Simulation summary

We ran DFT (PBEsol) on the (001) surface of HfTa6Mo2 [C2/m] (9.4 Å film) and found that its D(E) averaged from about 0.2 eV below to about 0.2 eV above EF is 0.931 states/eV per atom. When the gallium aluminum antimonide Ga3Al5Sb8 [R3m, rhombohedral] is calculated with PET-MAD-S 1.6+D3(BJ) (machine-learned potential), the K0 is 52 GPa.